Calculated properties

| Compound | Case | lab value | Functional | Remark | Result |
|---|---|---|---|---|---|
| film of ZnSnP2(110) [I-42d] on GaAs(110) [F-43m] | - | the interface of GaAs with ZnSnP2: valence band offset = 0.13 eV (GaAs's edge is the higher, staggered gaps), conduction band offset = 0.03 eV (GaAs's edge is the higher, staggered gaps) | r²SCAN+rVV10 with dielectric-dependent hybrid r²SCAN band edges | not checked against measurements | valence band offset (ZnSnP2 relative to GaAs) -0.30 eV; conduction band offset (ZnSnP2 relative to GaAs) 0.13 eV |
| Te_As substitutional defect at the interface between Au(001) and GaAs(001) | 0.78×10¹⁴ per cm² | - | r2SCAN meta-GGA | the reference site may not be converged; an idealized interface; this method failed its lab check on Si and Ge | energy of segregation to the interface from within GaAs -0.77 eV |